Task: estimate the PBEsol result for Cl6Cs2HgPb (I4/mmm).
Answer: volume per atom 32.1 Å3/atom

Task: estimate the r²SCAN+SOC result for Au2NiSn (R3m) (under +5.4% shear between [1-100] and [0001]).
Answer: DOS within ~0.2 eV of E_F 0.529 states/eV per atom and average Fermi velocity 6.371 10⁵ m/s